Crystal, Symmetry, System, Functional, Median MFP of heat-carrying phonons [nm], Thermal-conductivity-weighted median phonon group velocity [km s⁻¹], Median relaxation time τ of the heat carriers [ps]
Ba2AlRuO6, "Fm-3m, #225", T/K = 600, r²SCAN, 20, 3.6, 4.2
NaAlSi2O6 jadeite, -, T/K = 300, r²SCAN, 32, 4.5, 6.0
CmHCl2, R3m, at 600 K, r²SCAN+rVV10, 20, 2.4, 6.5
PrY3S6, "P21/m, #11", T/K = 300, r²SCAN, 35, 2.6, 14